Relaxed structures from a DFT study of interstitial Ru in MgZnO2 (Pmc21)

They can include metastable forms and reference structures, such as a clean host or a free molecule. Learned potentials proposed many of the starting structures, and made any amorphous part.

A periodic cell (Mg40O80RuZn40, atomic moments summing to 2 μB), relaxed in r2SCAN with forces of up to 0.17 eV/Å left:
161
Lattice="13.0582 0 0 6.5291 5.614 -10.3053 6.5291 11.228 5.1527" pbc="T T T"
Mg 9.805 4.668 -7.773
Mg 13.056 4.663 -7.769
Zn 8.171 7.47 -7.763
Zn 14.685 7.464 -7.763
Zn 17.954 7.47 -7.767
Mg 16.322 10.232 -7.787
Mg 19.583 10.233 -7.784
Mg 16.326 4.65 -7.738
Mg 6.531 4.654 -7.735
Zn 11.428 7.462 -7.688
Mg 9.651 10.359 -7.407
Mg 13.199 10.355 -7.411
O 6.53 6.534 -7.169
O 16.326 6.528 -7.165
O 11.424 9.434 -7.247
O 17.953 9.353 -7.169
O 16.313 12.101 -7.161
O 19.596 12.102 -7.159
O 9.793 6.53 -7.116
O 13.062 6.526 -7.115
O 14.767 9.304 -7.066
O 21.141 9.307 -7.066
O 13.053 12.243 -6.996
O 22.855 12.245 -6.993
Zn 8.191 3.74 -5.192
Zn 11.431 3.745 -5.169
Zn 14.675 3.739 -5.186
Mg 9.784 6.547 -5.151
Mg 13.073 6.546 -5.151
Mg 6.531 6.582 -5.21
Mg 16.326 6.576 -5.206
Zn 11.427 9.34 -5.156
Zn 17.953 9.347 -5.189
Mg 16.331 12.165 -5.188
Mg 19.581 12.163 -5.185
Zn 17.959 14.947 -5.201
Zn 21.233 14.944 -5.185
Zn 14.686 14.961 -5.177
Zn 24.488 15.002 -5.168
Zn 4.904 3.764 -5.092
Zn 8.087 9.323 -5.096
Zn 14.768 9.322 -5.095
Mg 22.857 12.249 -5.043
Mg 13.06 12.25 -5.048
O 9.786 10.303 -4.65
O 13.069 10.304 -4.651
O 6.585 4.726 -4.633
O 16.282 4.721 -4.622
O 8.159 7.449 -4.554
O 14.7 7.447 -4.554
O 11.43 7.473 -4.607
O 17.957 7.466 -4.577
O 14.736 13.089 -4.563
O 17.956 13.069 -4.599
O 21.178 13.081 -4.559
O 13.071 15.93 -4.564
O 16.327 15.885 -4.588
O 19.598 15.871 -4.585
O 22.842 15.925 -4.567
O 9.807 4.686 -4.546
O 13.056 4.685 -4.544
O 16.356 10.315 -4.529
O 19.554 10.312 -4.531
O 11.429 13.143 -4.51
Mg 6.6 4.694 -2.666
Mg 16.274 4.684 -2.653
Zn 8.143 1.868 -2.616
Zn 11.429 1.861 -2.574
Zn 14.709 1.866 -2.613
O 4.912 3.767 -2.552
Mg 9.805 4.635 -2.571
Mg 13.06 4.631 -2.571
Zn 11.431 7.447 -2.598
Zn 8.159 7.469 -2.575
Zn 14.695 7.464 -2.576
Zn 17.957 7.458 -2.589
Mg 9.788 10.25 -2.649
Mg 13.067 10.252 -2.65
Mg 16.346 10.269 -2.568
Mg 19.563 10.27 -2.571
Zn 14.739 13.109 -2.587
Zn 17.953 13.109 -2.613
Zn 21.174 13.104 -2.581
Zn 11.431 13.129 -2.525
O 11.428 9.351 -2.084
O 9.771 12.121 -2.077
O 13.089 12.123 -2.076
O 8.167 3.744 -2.005
O 11.431 3.74 -2.001
O 14.698 3.742 -1.998
O 6.534 6.524 -1.951
O 9.796 6.52 -1.996
O 13.061 6.516 -1.995
O 16.322 6.521 -1.951
O 17.956 9.335 -1.972
O 8.157 9.367 -2.043
O 14.694 9.363 -2.043
O 16.346 12.137 -1.973
O 19.563 12.137 -1.973
O 11.429 14.997 -1.969
O 14.711 14.987 -2.023
O 17.958 14.988 -2.01
O 21.207 14.982 -2.018
Ru 4.936 2.9 -0.817
Mg 3.218 0.88 -0.106
Mg 6.606 0.86 -0.102
Zn 11.428 9.309 -0.083
Mg 9.759 12.149 -0.109
Mg 13.098 12.151 -0.108
Mg 9.799 0.961 -0.023
Mg 13.066 0.965 -0.019
Zn 8.018 3.744 -0.005
Zn 11.424 3.743 -0.013
Zn 14.826 3.748 0.002
Mg 9.785 6.538 -0.018
Mg 13.065 6.537 -0.018
Mg 6.576 6.654 0.011
Mg 16.274 6.659 0.009
Zn 8.164 9.384 -0.048
Zn 14.686 9.383 -0.049
Zn 17.956 9.358 0.013
Mg 16.34 12.189 -0.005
Mg 19.574 12.189 -0.005
O 11.428 13.02 0.391
O 11.426 7.442 0.548
O 9.82 10.289 0.515
O 13.034 10.291 0.515
O 14.69 13.082 0.538
O 21.225 13.08 0.539
O 1.653 1.849 0.563
O 8.159 1.845 0.564
O 11.43 1.853 0.556
O 9.766 4.66 0.555
O 13.083 4.661 0.558
O 8.208 7.535 0.571
O 14.641 7.535 0.57
O 17.954 7.47 0.621
O 16.317 10.311 0.58
O 19.592 10.311 0.582
O 17.958 13.095 0.586
O 4.916 1.588 0.664
Zn 4.888 4.463 0.926
O 6.754 4.955 0.943
O 16.087 4.962 0.946
Zn 11.418 12.748 2.295
Zn 11.426 7.409 2.537
Mg 9.779 10.141 2.481
Mg 13.073 10.143 2.479
Zn 4.895 7.506 2.625
Zn 8.147 7.456 2.56
Zn 14.703 7.451 2.557
Mg 6.542 10.277 2.56
Mg 16.31 10.276 2.558
O 9.743 11.994 3.049
O 13.104 11.997 3.049
O 8.147 9.332 3.141
O 11.427 9.292 3.106
O 14.704 9.329 3.136
O 17.955 9.406 3.148
O 16.311 12.147 3.154
O 19.601 12.147 3.158

A periodic cell (Mg16O32RuZn16, atomic moments summing to 1.9 μB), relaxed in r2SCAN with forces of up to 0.36 eV/Å left:
65
Lattice="-6.5291 5.614 5.1527 -6.5291 5.614 -5.1527 -6.5291 -5.614 5.1527" pbc="T T T"
Mg -6.481 4.535 -2.57
Mg -9.825 4.578 -2.514
O -9.825 6.49 -2.083
O -8.176 3.751 -1.951
Zn -4.224 2.248 -1.686
Mg -9.853 6.541 -0.085
Zn -11.477 9.407 -0.052
Mg -13.068 0.967 0.026
Mg -9.81 0.982 -0.037
Zn -11.464 3.726 0.028
Zn -8.214 3.744 0.021
Mg -6.558 0.912 0.137
O -11.565 7.451 0.066
Mg -3.17 0.828 0.318
Zn -4.955 3.887 0.269
O -4.853 1.877 0.509
O -13.161 4.621 0.483
O -11.431 1.848 0.606
O -8.198 1.872 0.572
O -9.843 4.713 0.606
O -13.098 10.312 0.588
O -6.64 4.72 0.696
Ru -12.282 7.095 1.891
Mg -6.554 -1.055 2.548
Mg -9.753 -0.838 2.509
Zn -8.234 1.966 2.523
Mg -13.113 4.552 2.497
Zn -14.773 7.526 2.489
Zn -14.66 1.825 2.65
Zn -11.464 1.828 2.586
Zn -4.931 1.887 2.601
Mg -16.305 4.679 2.639
Mg -6.602 4.7 2.646
Mg -9.879 4.753 2.603
O -6.598 0.872 2.92
O -8.23 -1.894 3.13
O -11.465 3.717 3.144
O -4.932 3.784 3.086
O -4.934 -1.896 3.195
O -13.069 0.839 3.185
O -9.783 0.976 3.156
O -14.724 3.691 3.19
O -8.231 3.789 3.164
O -16.344 6.56 3.163
O -13.313 6.33 3.368
O -11.29 -1.518 3.451
O -9.464 6.452 3.522
Mg -6.768 0.813 4.845
Zn -8.271 -1.947 5.13
Mg -13.128 0.922 5.137
Mg -9.905 0.911 5.11
Zn -11.461 3.702 5.119
Zn -8.196 3.717 5.141
Zn -14.714 3.729 5.153
O -8.274 1.816 5.613
O -14.772 1.828 5.726
O -11.509 1.821 5.725
O -16.362 4.705 5.702
O -8.122 -3.747 5.845
O -9.768 -0.9 5.846
O -13.081 4.617 5.768
O -9.842 4.559 5.846
Zn -14.62 1.831 7.695
Zn -11.432 1.86 7.703
O -13.019 0.941 8.369

A periodic cell (Mg16O32RuZn16, charge +1, atomic moments summing to 2.9 μB), relaxed in r2SCAN with forces of up to 0.37 eV/Å left:
65
Lattice="-6.5291 5.614 5.1527 -6.5291 5.614 -5.1527 -6.5291 -5.614 5.1527" pbc="T T T"
Mg -6.498 4.56 -2.554
Mg -9.786 4.716 -2.561
O -8.174 3.737 -2.014
O -4.857 3.724 -1.969
O -10.223 6.374 -1.591
Mg -3.246 0.946 -0.117
Mg -9.714 0.942 -0.047
Mg -6.483 0.955 0.01
Zn -11.413 3.736 -0.029
Zn -8.18 3.705 -0.037
Zn -4.861 3.734 -0.002
Zn -11.419 9.356 0.005
Mg -9.985 6.434 0.388
O -11.358 1.829 0.459
O -8.114 1.837 0.58
O -4.828 1.846 0.592
O -6.526 4.607 0.555
O -13.035 4.712 0.589
O -13.039 10.4 0.597
O -9.782 4.551 0.713
O -11.54 7.542 0.689
Ru -13.867 1.562 1.866
Zn -11.295 1.92 2.476
Mg -6.522 4.553 2.49
Mg -9.812 -0.935 2.563
Mg -6.481 -0.932 2.591
Zn -4.999 1.846 2.563
Zn -8.169 1.872 2.555
Mg -13.061 4.627 2.575
Zn -14.685 7.467 2.563
Zn -11.508 7.48 2.646
Mg -9.762 4.575 2.654
O -8.149 -1.838 3.046
O -9.809 6.504 3.028
O -4.879 -1.875 3.148
O -9.779 0.925 3.15
O -6.597 0.917 3.186
O -11.423 3.742 3.182
O -8.117 3.73 3.216
O -4.87 3.737 3.159
O -16.32 6.533 3.152
O -13.087 6.493 3.209
O -12.87 0.794 3.348
O -14.737 3.85 3.275
Zn -15.41 2.063 3.573
Mg -6.311 -4.74 4.755
Zn -8.125 -1.756 5.033
Mg -9.784 0.971 5.109
Mg -6.553 0.98 5.144
O -8.051 -3.741 5.203
Zn -11.393 3.747 5.156
Zn -8.14 3.764 5.201
Mg -13.041 0.915 5.322
Zn -14.645 3.883 5.316
O -14.788 1.86 5.606
O -9.755 -0.914 5.715
O -11.393 1.876 5.697
O -8.176 1.879 5.74
O -9.776 4.742 5.75
O -16.344 4.712 5.759
O -12.986 4.716 5.789
Zn -11.327 1.926 7.643
Mg -9.807 -0.912 7.678
Zn -14.705 1.892 7.716
O -13.026 0.879 7.986

A periodic cell (Mg16O32RuZn16, charge +1, atomic moments summing to 2.8 μB), relaxed in r2SCAN with forces of up to 0.40 eV/Å left:
65
Lattice="-6.5291 5.614 5.1527 -6.5291 5.614 -5.1527 -6.5291 -5.614 5.1527" pbc="T T T"
Mg -6.534 4.609 -2.586
O -8.163 3.742 -1.941
O -4.957 3.699 -1.908
O -9.791 6.474 -1.944
Mg -9.938 1.131 -0.072
Mg -6.39 1.134 -0.075
Mg -3.267 0.908 -0.039
Zn -8.165 3.76 0.031
Mg -9.85 6.418 0.027
Zn -11.433 9.36 0.026
Zn -11.445 3.74 0.062
Zn -4.882 3.741 0.065
Mg -13.064 6.666 0.086
O -8.164 1.809 0.548
O -13.068 4.749 0.519
O -11.537 1.9 0.642
O -4.79 1.902 0.643
O -11.373 7.491 0.598
O -13.076 10.288 0.604
O -9.813 4.594 0.677
O -6.517 4.595 0.676
O -10.109 -0.659 0.875
Ru -8.16 -0.658 0.853
O -6.213 -0.648 0.883
Zn -14.695 1.629 2.413
Mg -13.059 4.671 2.507
Mg -3.262 -1.005 2.567
Zn -8.164 1.829 2.589
Zn -11.462 1.868 2.621
Zn -4.872 1.861 2.622
Mg -9.807 4.605 2.635
Mg -6.522 4.605 2.633
Zn -14.695 7.48 2.637
Zn -11.371 7.484 2.565
O -14.693 3.611 2.793
Mg -9.879 -0.909 2.928
Mg -6.448 -0.907 2.93
O -16.359 6.526 3.145
O -13.028 6.528 3.142
O -8.163 -1.898 3.206
O -4.841 -1.916 3.243
O -13.067 0.861 3.208
O -8.164 3.711 3.174
O -11.491 3.761 3.216
O -4.837 3.758 3.208
O -9.792 6.494 3.159
O -9.819 1.01 3.284
O -6.514 1.01 3.291
Zn -14.681 3.093 4.609
Mg -6.533 -4.707 5.115
Zn -8.162 3.74 5.149
Zn -8.162 -1.92 5.241
Mg -13.005 0.804 5.18
Mg -9.794 1.054 5.232
Zn -11.421 3.753 5.189
O -8.164 -3.825 5.644
O -9.786 -0.862 5.667
O -14.692 1.584 5.732
O -11.483 1.882 5.751
O -8.166 1.901 5.823
O -9.776 4.675 5.757
Mg -9.798 -0.943 7.656
Zn -14.693 1.852 7.721
Zn -11.488 1.867 7.72
O -13.066 0.878 8.314

A periodic cell (Mg40O80RuZn40, charge +3, atomic moments summing to 1 μB), relaxed in r2SCAN:
161
Lattice="13.0582 0 0 6.5291 5.614 -10.3053 6.5291 11.228 5.1527" pbc="T T T"
Zn 11.292 7.384 -7.871
Zn 14.829 7.402 -7.885
Mg 9.788 4.611 -7.752
Mg 16.32 4.618 -7.754
Mg 19.593 10.241 -7.786
Mg 13.075 10.335 -7.819
Mg 6.525 4.632 -7.732
Mg 13.054 4.713 -7.685
Zn 8.128 7.443 -7.739
Zn 17.982 7.441 -7.736
Mg 9.828 10.233 -7.672
Mg 16.311 10.241 -7.701
O 17.952 9.339 -7.157
O 21.234 9.338 -7.155
O 19.59 12.107 -7.185
O 6.527 6.503 -7.109
O 9.775 6.495 -7.135
O 16.336 6.499 -7.134
O 13.07 6.7 -7.093
O 13.058 12.124 -7.125
O 16.331 12.114 -7.142
O 22.852 12.11 -7.136
O 11.552 9.263 -7.005
O 14.612 9.277 -7.034
Ru 13.044 8.326 -5.909
Zn 4.88 3.744 -5.171
Zn 8.152 3.734 -5.171
Mg 9.788 6.523 -5.183
Mg 16.297 6.542 -5.185
Zn 8.077 9.329 -5.173
Zn 18.048 9.33 -5.177
Mg 13.058 12.164 -5.169
Mg 19.591 12.195 -5.193
Mg 16.387 12.274 -5.17
Mg 22.799 12.262 -5.167
Zn 14.69 14.947 -5.153
Zn 24.485 14.947 -5.152
Zn 17.996 15 -5.184
Zn 21.184 14.997 -5.184
Zn 11.404 3.676 -5.146
Zn 14.7 3.676 -5.149
Mg 6.519 6.549 -5.143
Zn 15.004 9.523 -4.951
Zn 11.131 9.451 -4.778
O 14.569 7.54 -4.664
O 6.519 4.682 -4.573
O 9.805 4.684 -4.556
O 16.288 4.702 -4.556
O 8.184 7.462 -4.575
O 11.483 7.491 -4.622
O 17.911 7.466 -4.577
O 13.064 10.125 -4.638
O 11.426 13.04 -4.577
O 14.694 13.037 -4.581
O 18.004 13.14 -4.569
O 21.182 13.135 -4.574
O 13.059 15.888 -4.553
O 16.335 15.891 -4.568
O 22.84 15.891 -4.569
O 19.592 10.332 -4.545
O 9.608 10.419 -4.468
O 16.522 10.427 -4.471
O 19.589 15.977 -4.508
O 13.055 4.472 -4.382
Mg 13.039 6.334 -4.28
Zn 4.9 1.837 -2.621
Zn 8.153 1.834 -2.621
Zn 11.405 1.799 -2.578
Zn 14.708 1.801 -2.568
Mg 6.523 4.626 -2.615
Mg 9.777 4.599 -2.599
Mg 16.328 4.604 -2.599
Zn 8.132 7.469 -2.583
Zn 17.974 7.472 -2.584
Mg 13.069 10.259 -2.567
Mg 19.583 10.278 -2.569
Zn 11.403 13.096 -2.583
Zn 14.706 13.092 -2.582
Zn 17.99 13.131 -2.58
Zn 21.179 13.137 -2.587
Mg 9.687 10.346 -2.472
Mg 16.414 10.335 -2.485
Mg 13.058 4.395 -2.398
Zn 11.311 7.488 -2.416
Zn 14.789 7.499 -2.422
O 13.056 6.464 -2.201
O 11.385 9.382 -2.106
O 14.73 9.377 -2.072
O 4.902 3.72 -2.019
O 8.144 3.718 -2.026
O 6.523 6.493 -2.003
O 9.763 6.475 -1.971
O 16.336 6.48 -1.978
O 8.128 9.328 -1.967
O 17.98 9.33 -1.968
O 13.053 12.118 -2.044
O 19.588 12.144 -1.962
O 9.759 12.204 -1.953
O 16.349 12.196 -1.957
O 11.416 14.969 -2.003
O 14.688 14.965 -2.003
O 17.972 15.02 -1.967
O 21.196 15.023 -1.969
O 11.35 3.671 -1.928
O 14.763 3.673 -1.916
Mg 3.255 0.901 -0.056
Mg 6.533 0.945 -0.079
Mg 9.808 0.9 -0.06
Zn 4.903 3.73 -0.064
Zn 8.158 3.729 -0.071
Mg 13.059 6.512 -0.075
Mg 13.052 12.189 -0.056
Mg 13.06 0.919 0.004
Zn 11.369 3.676 0.046
Mg 9.764 6.514 0.022
Mg 16.349 6.512 0.023
Mg 6.527 6.561 -0.037
Zn 8.134 9.333 0.024
Zn 17.983 9.335 0.021
Zn 11.413 9.351 -0.018
Zn 14.706 9.353 -0.004
Mg 9.792 12.185 0.013
Mg 16.319 12.181 0.011
Mg 19.587 12.162 0.013
Zn 14.748 3.688 0.059
O 4.895 1.844 0.534
O 8.172 1.844 0.515
O 13.055 4.655 0.524
O 11.438 7.44 0.474
O 14.678 7.437 0.484
O 9.799 10.284 0.549
O 13.054 10.288 0.508
O 1.648 1.808 0.597
O 11.413 1.803 0.598
O 6.53 4.675 0.566
O 8.154 7.441 0.588
O 17.959 7.442 0.587
O 16.322 10.285 0.559
O 19.588 10.294 0.626
O 17.949 13.045 0.604
O 21.222 13.049 0.611
O 11.43 13.088 0.554
O 14.677 13.079 0.554
O 3.314 4.65 0.675
O 9.751 4.651 0.653
Zn 11.441 7.454 2.517
Zn 14.687 7.452 2.522
Mg 9.8 10.226 2.54
Mg 13.058 10.245 2.5
Mg 16.317 10.227 2.544
Zn 4.892 7.477 2.571
Zn 8.164 7.477 2.574
Mg 6.529 10.25 2.596
O 11.443 9.326 3.115
O 14.674 9.326 3.115
O 9.82 12.09 3.143
O 13.054 12.105 3.125
O 16.295 12.091 3.14
O 8.171 9.341 3.161
O 17.946 9.34 3.163
O 19.585 12.126 3.193

A periodic cell (Mg16O32RuZn16, charge +2), relaxed in r2SCAN with forces of up to 0.15 eV/Å left:
65
Lattice="-6.5291 5.614 5.1527 -6.5291 5.614 -5.1527 -6.5291 -5.614 5.1527" pbc="T T T"
Mg -6.527 4.758 -2.711
O -9.807 6.531 -2.056
O -8.102 3.761 -1.966
O -4.952 3.761 -1.965
Ru -6.528 2.826 -0.79
Mg -9.845 6.62 -0.083
Zn -11.43 9.407 -0.086
Mg -9.781 0.969 -0.012
Mg -3.273 0.97 -0.013
Zn -11.493 3.733 -0.006
Mg -6.527 0.618 0.173
Zn -8.459 3.907 0.161
Zn -4.598 3.911 0.167
O -8.062 1.888 0.471
O -4.993 1.889 0.471
O -6.527 4.621 0.493
O -11.459 7.533 0.519
O -13.056 10.348 0.502
O -11.414 1.867 0.567
O -13.056 4.758 0.594
O -9.975 4.814 0.67
Mg -9.804 -0.97 2.536
Mg -3.251 -0.97 2.534
Zn -8.148 1.869 2.536
Zn -4.905 1.868 2.535
Mg -6.527 4.659 2.517
Zn -14.758 7.453 2.46
Zn -11.354 7.455 2.459
Mg -6.527 -1.065 2.641
Zn -14.678 1.893 2.55
Zn -11.431 1.89 2.551
Mg -16.264 4.694 2.639
Mg -13.056 4.682 2.564
Mg -9.847 4.694 2.638
O -13.056 0.943 3.142
O -9.774 0.916 3.098
O -6.527 0.874 3.062
O -8.176 3.758 3.057
O -4.877 3.758 3.056
O -8.206 -1.891 3.174
O -4.847 -1.892 3.175
O -14.658 3.758 3.179
O -11.453 3.757 3.178
O -16.307 6.56 3.188
O -9.806 6.56 3.188
O -13.056 6.575 3.266
Mg -6.527 -4.619 5.079
Zn -8.091 -1.88 5.146
Mg -13.057 0.943 5.101
Mg -9.738 1.006 5.071
Mg -6.527 0.979 5.057
Zn -11.391 3.647 5.149
Zn -8.152 3.793 5.066
Zn -14.72 3.649 5.151
O -8.169 -3.746 5.719
O -14.716 1.774 5.713
O -11.397 1.773 5.713
O -8.124 1.92 5.673
O -16.315 4.695 5.717
O -9.797 4.695 5.716
O -9.608 -0.799 5.824
O -13.055 4.442 5.846
Zn -14.696 1.853 7.695
Zn -11.416 1.852 7.695
O -13.056 0.909 8.262

A periodic cell (Mg16O32RuZn16, charge +4, net moment 2 μB), relaxed in HSE06:
65
Lattice="-6.5291 5.614 5.1527 -6.5291 5.614 -5.1527 -6.5291 -5.614 5.1527" pbc="T T T"
Mg -6.539 4.67 -2.577
O -4.912 3.723 -2.055
O -8.176 3.747 -2.046
O -9.755 6.515 -1.873
Zn -8.179 3.728 -0.083
Zn -4.891 3.744 -0.07
Zn -11.464 3.751 -0.073
Mg -3.256 0.957 -0.018
Zn -11.457 9.377 -0.004
Mg -9.841 6.443 0.084
O -8.176 1.722 0.485
O -13.086 4.755 0.468
O -9.814 4.562 0.604
O -6.543 4.557 0.602
O -11.449 7.485 0.591
O -13.038 10.333 0.612
O -11.651 1.978 0.702
O -4.723 1.966 0.699
Mg -10.009 1.12 0.768
Mg -6.356 1.093 0.817
Zn -14.748 7.635 2.304
Mg -13.007 4.624 2.398
Zn -14.707 1.742 2.549
Mg -6.568 -1.051 2.601
Mg -9.78 -1.042 2.583
Mg -3.286 -0.942 2.577
Mg -9.821 4.628 2.571
Mg -6.531 4.63 2.569
Zn -11.431 7.478 2.574
Zn -11.657 1.962 2.69
Zn -4.693 1.97 2.688
Zn -8.18 1.933 2.765
O -9.864 0.934 2.903
O -6.492 0.933 2.919
O -8.18 -1.944 3.122
O -4.906 -1.893 3.102
O -11.473 3.798 3.208
O -8.175 3.774 3.166
O -4.876 3.803 3.206
O -13.32 6.44 3.24
O -16.138 6.468 3.232
O -9.871 6.495 3.171
O -13.13 0.899 3.28
O -14.708 3.968 3.273
Ru -14.683 5.713 4.368
Mg -9.849 0.981 4.998
Mg -6.51 0.986 5.003
Mg -6.578 -4.655 5.131
Zn -8.183 -1.872 5.114
Zn -8.172 3.843 5.15
Mg -13.041 0.824 5.239
Zn -11.418 3.757 5.157
Zn -14.677 3.352 5.251
O -8.181 1.877 5.528
O -9.804 -0.862 5.621
O -16.1 4.807 5.627
O -11.434 1.865 5.745
O -13.26 4.776 5.656
O -8.182 -3.72 5.776
O -14.706 1.633 5.845
O -9.833 4.716 5.766
Mg -9.875 -0.953 7.562
Zn -11.438 1.854 7.736
Zn -14.708 1.755 7.823
O -13.019 0.884 8.323

A periodic cell (Mg16O32RuZn16, charge +3, net moment 1 μB), relaxed in HSE06 with forces of up to 0.39 eV/Å left:
65
Lattice="-6.5291 5.614 5.1527 -6.5291 5.614 -5.1527 -6.5291 -5.614 5.1527" pbc="T T T"
Mg -6.546 4.677 -2.579
O -4.922 3.726 -2.046
O -8.177 3.751 -2.044
O -9.755 6.519 -1.879
Zn -8.177 3.722 -0.077
Zn -11.463 3.756 -0.067
Zn -4.891 3.755 -0.066
Mg -3.25 0.958 -0.018
Zn -11.441 9.376 0.006
Mg -9.844 6.451 0.083
O -8.176 1.777 0.527
O -13.081 4.756 0.479
O -9.815 4.574 0.609
O -6.54 4.575 0.609
O -11.456 7.479 0.59
O -13.045 10.329 0.607
Mg -9.993 1.086 0.715
Mg -6.362 1.084 0.733
O -11.631 1.968 0.689
O -4.725 1.968 0.691
Mg -13.024 4.656 2.427
Zn -14.708 7.597 2.365
Mg -9.789 -1.044 2.582
Mg -6.566 -1.047 2.586
Mg -3.28 -0.937 2.573
Zn -14.706 1.813 2.568
Mg -9.822 4.638 2.578
Mg -6.532 4.638 2.578
Zn -11.482 7.458 2.595
Zn -8.18 1.938 2.69
Zn -11.64 1.957 2.678
Zn -4.711 1.957 2.68
O -9.863 0.934 2.915
O -6.493 0.933 2.914
O -8.179 -1.932 3.136
O -4.903 -1.89 3.106
O -11.473 3.796 3.201
O -8.177 3.772 3.17
O -4.881 3.796 3.201
O -14.705 3.871 3.204
O -16.179 6.476 3.235
O -13.233 6.476 3.225
O -9.865 6.509 3.171
O -13.127 0.907 3.272
Ru -14.702 5.677 4.374
Mg -9.835 0.986 5.002
Mg -6.521 0.987 5.001
Mg -6.577 -4.657 5.134
Zn -8.178 -1.867 5.126
Mg -13.039 0.838 5.234
Zn -14.708 3.358 5.211
Zn -11.443 3.763 5.159
Zn -8.177 3.823 5.159
O -9.803 -0.858 5.635
O -8.178 1.875 5.565
O -11.428 1.866 5.744
O -16.173 4.751 5.673
O -13.238 4.75 5.675
O -8.178 -3.723 5.77
O -14.706 1.641 5.84
O -9.838 4.715 5.759
Mg -9.858 -0.956 7.582
Zn -11.401 1.842 7.748
Zn -14.707 1.773 7.816
O -13.019 0.895 8.323

A periodic cell (Mg16O32RuZn16, charge +2), relaxed in HSE06 with forces of up to 0.19 eV/Å left:
65
Lattice="-6.5291 5.614 5.1527 -6.5291 5.614 -5.1527 -6.5291 -5.614 5.1527" pbc="T T T"
Mg -6.58 4.611 -2.655
O -8.191 3.695 -2.054
O -4.919 3.839 -2.019
O -9.791 6.475 -1.986
Mg -9.791 0.861 -0.126
Zn -11.495 3.773 -0.113
Zn -8.088 3.772 -0.114
Mg -6.54 0.969 -0.038
Zn -4.9 3.764 -0.036
Mg -9.791 6.543 -0.011
Zn -11.417 9.334 -0.029
Mg -3.262 1.057 0.063
Mg -12.999 6.534 0.061
O -13.073 10.308 0.523
O -11.362 1.864 0.624
O -8.222 1.865 0.625
O -4.939 1.893 0.596
O -13.043 4.668 0.608
O -6.54 4.669 0.608
O -11.394 7.469 0.603
O -9.791 4.637 0.686
Ru -9.793 2.792 1.788
Mg -6.474 -1.003 2.497
Mg -3.262 -0.978 2.486
Mg -9.791 -0.936 2.521
Zn -14.694 7.436 2.49
Zn -14.754 1.881 2.566
Zn -4.829 1.881 2.566
Mg -13.044 4.647 2.562
Mg -6.539 4.646 2.562
Zn -11.452 7.579 2.574
Zn -11.718 1.709 2.735
Zn -7.867 1.706 2.742
Mg -9.792 4.986 2.747
O -11.325 3.712 3.044
O -8.259 3.712 3.043
O -4.863 -1.919 3.1
O -8.134 -1.775 3.134
O -9.791 1.01 3.063
O -14.677 3.745 3.141
O -4.905 3.745 3.141
O -16.32 6.501 3.085
O -13.051 6.536 3.14
O -13.231 0.807 3.242
O -6.35 0.807 3.242
O -9.791 6.772 3.265
Mg -6.515 -4.646 5.114
Zn -8.154 -1.85 5.116
Mg -9.792 0.956 5.095
Zn -14.695 3.72 5.124
Zn -11.413 3.742 5.113
Zn -8.17 3.742 5.112
Mg -13.112 0.92 5.214
O -11.441 1.856 5.636
O -8.141 1.856 5.634
O -9.791 4.732 5.641
O -8.114 -3.721 5.748
O -9.791 -0.908 5.687
O -16.321 4.67 5.712
O -13.039 4.694 5.675
O -14.717 1.855 5.756
Zn -11.418 1.823 7.643
Mg -9.791 -0.988 7.66
Zn -14.66 1.965 7.726
O -13.062 0.922 8.292

A periodic cell (Mg16O32RuZn16, charge +1, net moment 3 μB), relaxed in HSE06 with forces of up to 0.30 eV/Å left:
65
Lattice="-6.5291 5.614 5.1527 -6.5291 5.614 -5.1527 -6.5291 -5.614 5.1527" pbc="T T T"
Mg -6.386 4.763 -2.856
O -8.039 3.806 -2.357
O -4.942 3.766 -2.002
O -9.8 6.487 -1.972
Zn -7.513 4.093 -0.581
Zn -11.444 9.297 -0.097
Mg -9.92 0.781 -0.049
Mg -6.539 0.886 0.009
Zn -11.569 3.693 -0.021
Zn -4.776 3.719 -0.02
Mg -9.834 6.595 0.007
Mg -3.293 1.026 0.065
Mg -13.046 6.516 0.056
O -13.06 10.312 0.385
O -11.522 1.779 0.552
O -4.959 1.865 0.605
O -13.106 4.659 0.639
O -6.259 4.857 0.574
O -11.462 7.486 0.601
O -8.23 1.51 0.749
Ru -9.098 3.239 0.901
O -10.112 4.873 0.888
Mg -3.263 -0.961 2.486
Zn -11.421 1.88 2.549
Mg -6.552 4.657 2.517
Zn -14.709 7.447 2.526
Mg -9.799 -0.993 2.58
Mg -6.522 -0.989 2.59
Zn -4.906 1.839 2.586
Zn -14.692 1.852 2.603
Mg -13.109 4.638 2.602
Zn -11.473 7.503 2.574
Zn -8.156 1.694 2.844
Mg -9.926 4.783 2.938
O -8.221 3.72 3.083
O -4.921 3.725 3.098
O -8.158 -1.872 3.163
O -4.864 -1.871 3.171
O -13.055 0.903 3.162
O -9.863 0.86 3.232
O -6.484 0.859 3.247
O -14.725 3.724 3.194
O -11.515 3.717 3.233
O -16.322 6.503 3.154
O -13.094 6.53 3.189
O -9.828 6.669 3.269
Mg -6.622 -4.656 5.043
Zn -8.16 -1.898 5.139
Mg -12.997 1.081 5.133
Mg -9.832 0.91 5.193
Zn -14.718 3.731 5.168
Zn -11.474 3.738 5.198
Zn -8.168 3.711 5.157
O -9.807 4.718 5.63
O -14.701 1.837 5.713
O -8.174 1.831 5.677
O -8.176 -3.754 5.774
O -9.74 -0.949 5.763
O -11.381 1.908 5.785
O -16.387 4.588 5.768
O -13.085 4.655 5.787
Mg -9.802 -0.994 7.71
Zn -11.433 1.849 7.747
Zn -14.725 1.877 7.686
O -13.098 0.926 8.254
